Simulation summary

crystal  case  theory  remark  result
perovskite SrTiO3 with 4 Sr replaced by Ca in a supercell of 8 formula units  one quasi-random atomic arrangement, (110) film strained +2% along both in-plane directions, symmetry P1, pseudo-cubic axes ordered a ≤ b  r2SCAN+rVV10  not checked against measurements; the perovskite cell's tilts and polarity may come from its cation order; for one orientation of the dopants; omits the quantum motion that keeps real SrTiO3 non-polar; includes local shifts around the defects  avg. Ti polar shift ∥ a 0.044 angstrom; average polar shift of Ti in the b direction 0.158 angstrom; average polar shift of Ti in the c direction 0.075 angstrom
(Ca, F) co-doped rutile TiO2 with 1 Ca replacing Ti and 2 F replacing O in 16 formula units  lowest-energy arrangement identified, zero stress, space group P1, ideal rutile cell setting with a ≤ b  r2SCAN+rVV10  not checked against measurements; the rutile cell can't hold a distortion that may lower it; undoped rutile TiO2 comes out much too soft; includes local shifts around the defects  avg. Ti polar shift ∥ a 0.009 angstrom; average polar shift of Ti in the b direction 0.017 angstrom; average polar shift of Ti in the c direction 0.005 angstrom
rutile TiO2 with 2 Ti replaced by Al and 1 oxygen vacancy in a supercell of 16 formula units  coherent (110) epitaxy on RuO2, most stable of the configurations tested, Cm, axes in the ideal rutile setting with a ≤ b  DFT (LDA)  not checked against measurements; the rutile cell can't hold a distortion that may lower it; for one orientation of the dopants; undoped rutile TiO2 comes out much too soft; includes local shifts around the defects  avg. Ti polar shift ∥ a 0.041 angstrom; average polar shift of Ti in the b direction 0.041 angstrom; average polar shift of Ti in the c direction 0.099 angstrom
rutile TiO2 with 2 Ti replaced by Sc and 1 oxygen vacancy in a supercell of 8 formula units  coherent (110) epitaxy on MoO2, most stable of the configurations tested, Cm, axes in the ideal rutile setting with a ≤ b  r2SCAN+rVV10  not checked against measurements; for one orientation of the dopants; undoped rutile TiO2 comes out much too soft; includes local shifts around the defects  avg. Ti polar shift ∥ a 0.062 angstrom; average polar shift of Ti in the b direction 0.100 angstrom; average polar shift of Ti in the c direction 0.000 angstrom; polarization estimated from nominal ionic charges 4.0 μC cm⁻²
perovskite SrTiO3 with 1 Sr replaced by Ba in a supercell of 4 formula units  (110) film clamped to the lattice of SrRuO3, space group Pmm2, pseudocubic axes a ≤ b  DFT (LDA)  not checked against measurements; functionals give different space groups; for one orientation of the dopants; omits the quantum motion that keeps real SrTiO3 non-polar; includes local shifts around the defects  avg. Ti polar shift ∥ a 0.039 angstrom; average polar shift of Ti in the b direction 0.039 angstrom; average polar shift of Ti in the c direction 0.000 angstrom
perovskite compound SrTiO3  (001) film, -0.5% epitaxial strain, I4cm structure, pseudocubic cell with a ≤ b  r2SCAN+rVV10  not checked against measurements; functionals disagree on whether it's polar; omits the quantum motion that keeps real SrTiO3 non-polar  avg. Ti polar shift ∥ a 0.000 angstrom; average polar shift of Ti in the b direction 0.000 angstrom; average polar shift of Ti in the c direction 0.054 angstrom
perovskite BaTiO3 with 3 Ti replaced by Hf in a supercell of 8 formula units  Cm structure, one quasi-random supercell, no external stress, pseudo-cubic axes a, b, c from shortest to longest  r2SCAN+rVV10  not checked against measurements; includes local shifts around the defects  avg. Ti polar shift ∥ a 0.052 angstrom; average polar shift of Ti in the b direction 0.120 angstrom; average polar shift of Ti in the c direction 0.120 angstrom
rutile-type TiO2  (111) film strained 25% of the way to the lattice of SnO2, space group C2, the ideal rutile cell's axes a ≤ b  r2SCAN+rVV10  not checked against measurements; its symmetry isn't settled; undoped rutile TiO2 comes out much too soft  avg. Ti polar shift ∥ a 0.000 angstrom; average polar shift of Ti in the b direction 0.000 angstrom; average polar shift of Ti in the c direction 0.000 angstrom; polarization estimated from nominal ionic charges 0.1 μC cm⁻²
anatase TiO2 with 1 Be for Ti and 2 interstitial H in 8 formula units  lowest arrangement found, stress-free, space group P1, the ideal anatase cell's axes a ≤ b  DFT (LDA)  not checked against measurements; includes local shifts around the defects  avg. Ti polar shift ∥ a 0.049 angstrom; average polar shift of Ti in the b direction 0.001 angstrom; average polar shift of Ti in the c direction 0.051 angstrom; polarization estimated from nominal ionic charges 12.8 μC cm⁻²
anatase TiO2 with 1 Sc for Ti and 1 F for O in 16 formula units  lowest arrangement found, stress-free, space group Pmm2, the ideal anatase cell's axes a ≤ b  DFT (LDA)  not checked against measurements; includes local shifts around the defects  avg. Ti polar shift ∥ a 0.000 angstrom; average polar shift of Ti in the b direction 0.000 angstrom; average polar shift of Ti in the c direction 0.011 angstrom; polarization estimated from nominal ionic charges 1.5 μC cm⁻²
rutile TiO2 with 1 Mg for Ti and 2 Sb for Ti in 8 formula units  lowest arrangement found, stress-free, space group Imm2, the ideal rutile cell's axes a ≤ b  DFT-PBEsol  not checked against measurements; its symmetry isn't settled; undoped rutile TiO2 comes out much too soft; includes local shifts around the defects  avg. Ti polar shift ∥ a 0.000 angstrom; average polar shift of Ti in the b direction 0.000 angstrom; average polar shift of Ti in the c direction 0.037 angstrom
(Al, Cl) co-doped anatase TiO2 (1 Al_Ti + 1 Cl_O in 8 f.u.)  most stable configuration found, fully relaxed cell, P1 symmetry, ideal anatase axes with a ≤ b  DFT (LDA)  not checked against measurements; includes local shifts around the defects  avg. Ti polar shift ∥ a 0.046 angstrom; average polar shift of Ti in the b direction 0.015 angstrom; average polar shift of Ti in the c direction 0.045 angstrom
rutile TiO2 with 2 Al for Ti and 1 O vacancy in 16 formula units  lowest arrangement found, (110) film strained 50% of the way to the lattice of SnO2, space group Cm, the ideal rutile cell's axes a ≤ b  r2SCAN+rVV10  not checked against measurements; the rutile cell can't hold a distortion that may lower it; for one orientation of the dopants; undoped rutile TiO2 comes out much too soft; includes local shifts around the defects  avg. Ti polar shift ∥ a 0.036 angstrom; average polar shift of Ti in the b direction 0.036 angstrom; average polar shift of Ti in the c direction 0.089 angstrom
rutile TiO2 codoped with 1 Al_Ti and 1 Ta_Ti per 8 f.u.  most stable configuration found, (001)-oriented film, 0% in-plane biaxial strain, Cm symmetry, axes of the ideal rutile cell, a ≤ b  DFT-PBEsol  not checked against measurements; undoped rutile TiO2 comes out much too soft; includes local shifts around the defects  avg. Ti polar shift ∥ a 0.024 angstrom; average polar shift of Ti in the b direction 0.024 angstrom; average polar shift of Ti in the c direction 0.036 angstrom
(La, N) co-substituted perovskite CaTiO3 (1 La on Ca sites and 1 N on O sites per 8 formula units)  lowest-energy configuration found, zero stress, space group P1, pseudocubic axes with a ≤ b ≤ c  DFT (LDA)  not checked against measurements; functionals disagree on how polar it is; includes local shifts around the defects  avg. Ti polar shift ∥ a 0.009 angstrom; average polar shift of Ti in the b direction 0.019 angstrom; average polar shift of Ti in the c direction 0.003 angstrom
anatase TiO2 supercell of 8 formula units with 1 Bi and 1 Ta substituting for Ti  most stable configuration found, fully relaxed cell, P1 symmetry, ideal anatase axes with a ≤ b  DFT (LDA)  not checked against measurements; includes local shifts around the defects  avg. Ti polar shift ∥ a 0.016 angstrom; average polar shift of Ti in the b direction 0.001 angstrom; average polar shift of Ti in the c direction 0.076 angstrom
rutile TiO2 with 1 Zn for Ti and 1 O vacancy in 12 formula units  lowest arrangement found, stress-free, space group Pm, the ideal rutile cell's axes a ≤ b  DFT-PBEsol  not checked against measurements; undoped rutile TiO2 comes out much too soft; includes local shifts around the defects  avg. Ti polar shift ∥ a 0.001 angstrom; average polar shift of Ti in the b direction 0.001 angstrom; average polar shift of Ti in the c direction 0.081 angstrom
anatase TiO2 with 3 Sc for Ti and 1 interstitial Sc in 16 formula units  lowest arrangement found, stress-free, space group P1, the ideal anatase cell's axes a ≤ b  r2SCAN+rVV10  not checked against measurements; includes local shifts around the defects  avg. Ti polar shift ∥ a 0.008 angstrom; average polar shift of Ti in the b direction 0.013 angstrom; average polar shift of Ti in the c direction 0.005 angstrom
rutile TiO2 with 2 Ti replaced by La and 1 oxygen vacancy in a supercell of 8 formula units  lowest-energy config. found, film: (001), biaxial strain: -2%, SG P1, axes: ideal rutile with a ≤ b  DFT (LDA)  not checked against measurements; the rutile cell is partly reconstructed; undoped rutile TiO2 comes out much too soft; includes local shifts around the defects  avg. Ti polar shift ∥ a 0.025 angstrom; average polar shift of Ti in the b direction 0.007 angstrom; average polar shift of Ti in the c direction 0.058 angstrom; polarization estimated from nominal ionic charges 9.9 μC cm⁻²
rutile TiO2 with 2 Ti replaced by Al and 1 oxygen vacancy in a supercell of 8 formula units  coherent (110) epitaxy on IrO2, most stable of the configurations tested, Cm, axes in the ideal rutile setting with a ≤ b  DFT-PBEsol  not checked against measurements; undoped rutile TiO2 comes out much too soft; includes local shifts around the defects  avg. Ti polar shift ∥ a 0.035 angstrom; average polar shift of Ti in the b direction 0.035 angstrom; average polar shift of Ti in the c direction 0.157 angstrom
rutile TiO2 with 2 Al for Ti and 1 O vacancy in 16 formula units  one quasi-random cell, stress-free, space group Cm, the ideal rutile cell's axes a ≤ b  DFT (LDA)  not checked against measurements; undoped rutile TiO2 comes out much too soft; includes local shifts around the defects  avg. Ti polar shift ∥ a 0.003 angstrom; average polar shift of Ti in the b direction 0.003 angstrom; average polar shift of Ti in the c direction 0.013 angstrom
rutile-type TiO2  (110) film strained 25% of the way to the lattice of RhO2, space group Ima2, the ideal rutile cell's axes a ≤ b  r2SCAN+rVV10  not checked against measurements; its symmetry isn't settled; undoped rutile TiO2 comes out much too soft  avg. Ti polar shift ∥ a 0.000 angstrom; average polar shift of Ti in the b direction 0.000 angstrom; average polar shift of Ti in the c direction 0.000 angstrom; polarization estimated from nominal ionic charges 0.0 μC cm⁻²
perovskite SrTiO3 with 1 Ti replaced by Zr in a supercell of 4 formula units  P1 phase under (111) epitaxial strain of +2%, referred to pseudocubic axes a ≤ b ≤ c  DFT-PBEsol  not checked against measurements; for one orientation of the dopants; omits the quantum motion that keeps real SrTiO3 non-polar; includes local shifts around the defects  avg. Ti polar shift ∥ a 0.076 angstrom; average polar shift of Ti in the b direction 0.075 angstrom; average polar shift of Ti in the c direction 0.104 angstrom
B-doped rutile TiO2 with 1 B replacing Ti and 1 interstitial H per 8 formula units  lowest-energy arrangement identified, zero stress, space group P1, ideal rutile cell setting with a ≤ b  r2SCAN+rVV10  not checked against measurements; undoped rutile TiO2 comes out much too soft; includes local shifts around the defects  avg. Ti polar shift ∥ a 0.000 angstrom; average polar shift of Ti in the b direction 0.030 angstrom; average polar shift of Ti in the c direction 0.071 angstrom